{"compound": "AgHfSc2", "space_group": "P4/mmm", "method": "PET-OMat-S (machine-learned potential)", "ΔHf [eV per atom]": -0.1}
{"compound": "La2Sr3O5Te", "space_group": "P4/mmm", "method": "LDA", "ΔHf [eV per atom]": -2.9}